Compound; Space group; Case; Method; Density of states N(E) averaged over approximately E_F ± 0.4 eV [states/eV per atom]
ScZrRuIr; F-43m; point defect W_Sc, 1 in 8; BLYP; 0.642